Calculated properties

At the HSE level, magnesia shows a d(O–Mg) for the 6 closest Mg atoms of 2.10 Å and a radial force constant kr between O and each of its 6 nearest Mg neighbours of 1.3 eV/Å².

At the HSE06-D3(BJ)//r²SCAN+rVV10 level, the reaction Ru(dmbd)(CO)3 → Ru(dmbd)(CO)2* + CO (Ru(dmbd)(CO)3 = tricarbonyl(2,3-dimethylbutadiene)ruthenium) on amorphous MoO3 with 4.1 OH per nm² (a model of molybdenum's native oxide) (1.46 nm² cell) (remark: not checked against measurements; one patch of a glass that a learned potential made) shows a reaction energy to the adsorbed products, relative to the separated reactants of 0.11 eV, an overall energy change of reaction from isolated reactants to isolated products of 0.17 eV and an energy cost of desorbing the volatile by-product of 0.06 eV.

At the HSE level, interstitial H near the interface of nitrided SiO2 on 4H-SiC(11-20) (6.8 Å into the 4H-SiC from interface 2, bonded to 1 C at charge +1, bonded to 4 Si at charge -1) (remark: one site in one model; this method missed its lab check; includes rebonding) shows an offset ΔQ of the potential energy minima in the configuration coordinate diagram, +1/-1 of 3.5 amu^½ Å.

According to ωB97M-V/SMD//B3LYP-D4, Ge(GeH3)3-H oxidation at the Ge-H bond (Ge cluster model, oxidant: HO2⁻, solvent: water) (one-step oxidation, [etchant] = 1 M, 3 extra explicit H2O) (remark: this method missed its lab check; the change with temperature is unreliable; probably too high, as this functional overestimates saddles with a long O-O bond; ωB97M-V's barriers for Ge and SiGe are far above those from measured etch rates) has a Gibbs free energy barrier at 80 °C (largest rise from the reactants or any preceding minimum) of 136.8 kJ mol⁻¹ and a common logarithm of the transition-state theory (TST) rate per bond per second in 1 molar etchant at 80 °C of -7.4.

According to rev-vdW-DF2, adsorbed HfI2 on the silicon-terminated (210) surface of HfSi (indexed with b < c < a) has a minimum bond length from adsorbed-species hafnium to surface silicon of 2.56 Å, a shortest bond between an Hf atom of the adsorbate and an Hf atom of the surface of 3.06 Å, a minimum bond length from adsorbed-species iodine to surface hafnium of 3.05 Å and a longest intra-adsorbate Hf-I bond length of 2.80 Å.

At the HSE06 ΔSCF on r²SCAN geometries level, the O_{i}–O_{i} center in bixbyite indium(III) oxide in Ia-3, No. 206 (charge 0, atom: O with 1 O at 1.49 Å and 3 In at 2.13 to 2.22 Å, bonded to the defect's own O) (remark: such values missed their lab check) shows an EB(O 1s) − EB(O 1s, perfect crystal) of 2.23 eV.

According to ωB97M-V/SMD//B3LYP-D4, HF-induced Si–O bond scission in Si(CH3)2(OH)–OSiH3 (low-k OSG cluster model) in water (associative pathway, 3 additional explicit waters, etchant concentration 1 mol/L) (remark: this method missed its lab check) has an E_elec(PC) rel. to isolated reactants of -43.6 kJ mol⁻¹.

According to harmonic transition-state theory on optB88-vdW//rev-vdW-DF2, the reaction C2H4* + O* → CH2CH* + OH* on Ir(111) (remark: the same calculation in rev-vdW-DF2 missed its lab check on barriers) has a log10 of the forward rate constant in s⁻¹ at 200 °C, per site at unit coverages of 0.2, a log10 of the forward rate constant in s⁻¹ at 300 °C, per site at unit coverages of 2.4, a log10 of the forward rate constant in s⁻¹ at 400 °C, per site at unit coverages of 4.0 and a lg(k_rev/s⁻¹) at 300 °C, site-normalised, unit coverages of 3.8.

According to scalar-relativistic r²SCAN, the Ag–La pair (neutral atoms, isolated) (spin-polarized (unrestricted), lowest state found) has a Nα − Nβ at R = 0.9 Å of 2, a Nα − Nβ at R = 1 Å of 2, a Nα − Nβ at R = 1.1 Å of 2, a Nα − Nβ at R = 1.2 Å of 2, a Nα − Nβ at R = 1.3 Å of 2 and a Nα − Nβ at R = 1.4 Å of 2.

At the r²SCAN-D4//ωB97X-D3(BJ) level, the MoHF4 + H⁻ channel of DEA to gaseous MoH2F4 (remark: not checked against measurements) shows a thermochemical threshold at 0 K of 1.03 eV.

According to harmonic transition-state theory on optB88-vdW//rev-vdW-DF2, the surface reaction Al(CH3)F2_ads → AlF2_ads + CH3_ads over Mo(111) (remark: the same calculation in rev-vdW-DF2 missed its lab check on barriers) has a log10 of the forward rate constant in s⁻¹ at 200 °C of 6.5, a log10 of the forward rate constant in s⁻¹ at 300 °C of 7.6, a log10 of the forward rate constant in s⁻¹ at 400 °C of 8.4, a lg(k_rev/s⁻¹) at 300 °C, site-normalised, unit coverages of 9.1 and a log10 of the reactive sticking coefficient at 300 °C of 0.0.

According to rev-vdW-DF2, a 4-layer stack of H-MoTe2 in AbA CaC AcA CbC stacking (stacking written from the bottom layer up, anion sites capitalized) (remark: not checked against measurements) has a valence-band maximum (VBM) vs. vacuum above the slab of -5.039 eV and a CBM vs. vacuum (top surface) of -4.212 eV.

According to r²SCAN, a Ga atom (bonded to 4 O; to 5 O without the defect; 3.80 Å from the defect) at interstitial H (charge -1; as H on metal; nearest metals Ga at 1.5 Å, Ga at 2.9 Å, Ga at 2.9 Å, Ga at 3.0 Å and Ga at 3.3 Å) in amorphous Ga2O3 (remark: such values missed their lab check; a learned potential made the glass; usually not the lowest form at this charge) has a quadrupole interaction constant C_Q of the ⁷¹Ga nucleus of 10.4 MHz and an asymmetry ηQ of the quadrupole coupling tensor of 0.82.

At the r²SCAN on r²SCAN+rVV10 geometries level, a C atom (bonded to 2 H, O and C) of intact adsorbed EtOH on hydroxyl-covered wurtzite-type ZnO(0001) bearing 5.6 bridge-bonded OH groups per square nanometer (surface concentration Γ = 0.92 nm⁻²) (remark: the slab has an unscreened polarization field; at best metastable, as a reacted form is lower; a bond of the surface opens) shows a ground-state partial charge on C from Bader analysis of 0.49 e, a Q_Bader of C (final state, incl. core-hole charge) of -0.57 e and a Bader electrons gained by the adsorbate upon core-hole creation (overestimates the charge transfer) of 0.16.

According to B2GP-PLYP-D3(BJ)//ωB97X-D3(BJ), the gas-phase dissociative ionization e⁻ + AlCl2(PH3) → AlCl(PH3) + Cl⁺ + 2 e⁻ (remark: not checked against measurements) has a thermochemical threshold at 0 K of 16.31 eV.

According to r²SCAN+rVV10, a surface C atom (bonded to 3 H, and to C of the adsorbate; 1.8 Å above the adsorbate-free surface's top heavy atom) beside reacted 3-hexyne (turned into C7H13 (with CH3 from the slab, on Si)) on α-cristobalite SiO2(101) surface with 2.4 OSi(CH3)3 and 2.4 OH groups per nm² (surface concentration Γ = 0.61 nm⁻²) (remark: one of several forms of this termination; other products may be lower) has a min. C-H bond distance of 1.09 Å, a largest bond length d(C–H) of 1.10 Å and a length of the C–C bond to the adsorbate of 1.50 Å.

At the r²SCAN-D4/SMD//B3LYP-D4 level, Si–Ge hydrolysis (cluster: Si(GeH3)2(OH)-GeH3, model for: SiGe, reagent and solvent: water) (microsolvated by 3 additional waters, in pure water, associative channel) (remark: this method missed its lab check; in ωB97M-V/SMD it lies below a neighboring minimum, so is no barrier from that side) shows a G(TS1) − G(separated reactants) for Si–O bond formation with H transfer at 25 °C of 69.7 kJ mol⁻¹ and a relative Gibbs energy of TS4 (hydrogen transfer, 25 °C, separated reactants taken as zero) of 54.0 kJ mol⁻¹.

According to ωB97M-V//ωB97X-D3(BJ), the gas-phase electron-impact dissociative ionization e + GaCl2(NSi2H6) → GaCl2⁺ + NSi2H6 + 2e (remark: not checked against measurements) has a thermochemical threshold at 0 K of 12.02 eV.

According to r²SCAN, the 11 non-hydroxyl O atoms (those within 4 Å of the defect) at interstitial H (charge -1; as a hydroxyl; nearest metals Ga at 2.5 Å, In at 2.7 Å, In at 3.0 Å, In at 3.0 Å and In at 3.3 Å) in amorphous oxide with a metal composition of In:Ga:Zn = 3:1:1 (remark: not checked against measurements; a learned potential made the glass; it may ionize in a larger cell; metals trap two of the electrons, and in HSE06 such forms are almost never as stable as charge +1; includes a lasting rearrangement of the glass; without the cell's charged background, about 0.2 eV higher per unit of positive charge) has an initial-state contribution to the mean oxygen 1s binding-energy shift from the same atoms in the absence of the defect of -0.18 eV.

According to r²SCAN+rVV10, C2H6 adsorbate on 4H-SiC(0001) with a complete Si–OH termination layer (non-dissociative adsorption, θ = 1.02 nm⁻²) (remark: an idealized termination) has a surface deformation energy of 0.00 eV, an adsorbate deformation energy of 0.00 eV, an adsorbate-surface interaction energy E_int at the adsorbed geometry of -0.21 eV and a nonlocal dispersion contribution to the adsorption energy of -0.14 eV.

According to ωB97X-D3(BJ), gaseous FeCl2 (name: iron dichloride) has a vibrational wavenumber in the harmonic approximation (mode 1 out of 4, lowest first) of 85 cm^-1, a vibrational wavenumber in the harmonic approximation (mode 2 out of 4, lowest first) of 86 cm^-1, a vibrational wavenumber in the harmonic approximation (mode 3 out of 4, lowest first) of 353 cm^-1 and a vibrational wavenumber in the harmonic approximation (mode 4 out of 4, lowest first) of 504 cm^-1.

At the HSE level, the F_{O}–Ti_{Hf} center in hafnia in Pca21, No. 29 (lowest-energy configuration for each charge state) (remark: the supercell may bias an open shell's anisotropy; not checked against measurements) shows a lowest principal elastic dipole moment at charge 0 (positive sign: defect expands the lattice) of -3.7 eV, a middle principal value of the elastic dipole tensor Pij at q = 0 (positive = expands the crystal) of -1.2 eV and a highest principal component of the elastic dipole tensor, P_max (charge state 0, positive for expansion of the host) of 0.6 eV.

According to r²SCAN-D4//ωB97X-D3(BJ), gaseous B(CF3)Cl2 (name: dichloro(trifluoromethyl)borane) (remark: this method's mean absolute error is over its lab check's limit) has an ionisation energy (vertical) of 11.53 eV.

According to r²SCAN+rVV10, Ta_{Hf} in 1T-hafnium disulphide has a nearest-neighbor Ta-S distance (charge state 0) of 2.46 Å, an off-center displacement of Ta (charge state 0) of 0.00 Å, a nearest-neighbor Ta-S distance (charge state -1) of 2.50 Å and an off-center displacement of Ta (charge state -1) of 0.00 Å.

According to RPBE on r²SCAN geometries, Ir substituted at the Zr position in non-crystalline Zr41Si11N48 (avg. over sites) (remark: not checked against measurements; a learned potential made the glass) has a formation energy of the substitutional atom, bulk Ir and Zr references of 3.81 eV.

At the DLPNO-CCSD(T)/CBS//B3LYP-D4 plus ωB97M-V/SMD solvation with no outer waters level, ligand substitution in aqueous medium according to [Cu(H2O)4]⁺ + C3H3N2⁻ → [Cu(C3H4N2)(OH)] + 3 H2O (ligand, in any protonation state: pyrazole) (remark: the same calculation in ωB97M-V/SMD missed its lab check; the method's mean absolute error on like measurements is 9.5 log units) shows a log stability constant (log₁₀ K) at 25 °C of 22.9.

At the HSE06 + Boltzmann transport with a constant relaxation time level, PdAl2 intermetallic in Fm-3m, No. 225 (r2SCAN-optimized geometry) (remark: the same calculation in r2SCAN missed its lab check on Hall coefficients for a constant mean free path) shows an ordinary low-field Hall coefficient RH at 295 K (negative for electrons) of 0.670 ×10⁻¹⁰ m³/C.

According to ωB97M-V//ωB97X-D3(BJ), gaseous P(OMe)2 (name: dimethoxophosphorus) has an energy change on structural relaxation of the cation after vertical ionization of -1.13 eV and an anion relaxation energy (E_relaxed − E_neutral geometry) of -0.28 eV.

At the HSE level, C_{O} in bixbyite dysprosia (remark: a further charge may be stable) shows a maximum stable charge state of 4 e and a q_min (lowest stable charge state) of -2 e.

At the optB88-vdW//r²SCAN+rVV10 level, the reaction [C4H6O2]H* + RuO4 → [C4H6O2]ORuO2(OH)* at a full inhibitor layer of butanoic acid (bound by nPrCOOH + NH2* → C4H7O2* + NH3; 4.3 per nm²) on a-Si3N4 surface bearing 4.3 NH2 groups and 4.3 NH groups per nm² (lateral cell area: 1.16 nm²) (remark: not checked against measurements; its edge-sharing tetrahedra may be unusually reactive; one patch of a glass that a learned potential made; the slab has a lower form) shows an apparent barrier (transition state vs. separated reactants) of 0.59 eV, an activation barrier from the adsorbed state of 1.24 eV and a reaction energy to the adsorbed products, relative to the separated reactants of -1.09 eV.

At the transition-state theory on rev-vdW-DF2//r²SCAN+rVV10 level, the reaction O-H* + Ru(EtCp)2 → O-Ru(EtCp)* + EtCpH (Ru(EtCp)2 = bis(ethylcyclopentadienyl)ruthenium) at a full inhibitor layer of butanethiol (bound by BuSH + OH* → C4H9S* + H2O; 2.7 per nm²) on amorphous TiO2 surface with an OH density of 4.1 nm⁻² (1.46 nm² supercell, gas pressure 10 Pa) (remark: not checked against measurements; an unconfirmed saddle; one patch of a glass that a learned potential made; the separated products may be too high; with estimated vibrations) shows a log₁₀ of the net reaction rate per surface site (s⁻¹) at 150 °C, side reactions ignored of -21.1, a log₁₀ of the net reaction rate per surface site (s⁻¹) at 250 °C, side reactions ignored of -17.4 and a log₁₀ of the net reaction rate per surface site (s⁻¹) at 350 °C, side reactions ignored of -14.8.

At the rev-vdW-DF2 level, an ordered monolayer of the carboxylic acid C9H18O2 (R-COOH → RCOO* + ½ H2, R = octyl) on bare Cu(111) surface (packing density 5.21 molecules/nm², 2 per supercell) (remark: this kind of calculation missed its lab check; such tilts were far too large) shows an average tail tilt angle from the surface normal of 24.5 deg.